DFT results

HSE06 gives YScGaN3 (yttrium scandium gallium nitride) [Imm2] a calculated smallest direct gap of 2.789 eV.
PBE0-1/3 gives Al4B3Sb7 [Imm2] a calculated smallest direct gap of 2.072 eV.
HSE12s predicts that CTe2 [Pbcn] has a calculated smallest direct gap of 1.510 eV and a hole mass (harmonic mean over directions) of 0.478 m_e.
HSE06 gives Pb5Mg2S5Se2 [Cm] (uniaxial [010] strain of -1%) a calculated smallest direct gap of 1.310 eV.